Calculated properties

r2SCAN meta-GGA run on TlBa2ReO6 (space group R-3) finished: electron DOS mass m_de = 2.5 m₀, effective density of states in the conduction band at 300 K = 9.8e+19 per cm³, ΔE to next CB = 0.20 eV, effective mass of holes = 0.74 m₀, hole density-of-states effective mass = 2.4 m₀, valence band effective density of states N_v at 300 K = 9.4e+19 per cm³